Computed values

CrPS2 (space group C2/m, no. 12) / r²SCAN / average nearest-neighbor distance at the 2-coordinate P site: 2.388 Å
Rb3NaAu2P2 (space group Pm, no. 6) / HSE06 / average nearest-neighbor distance at the 2-coordinate P site: 2.398 Å
SrP2 (space group P21/m) / GGA-PBEsol / average nearest-neighbor distance at the 2-coordinate P site: 2.282 Å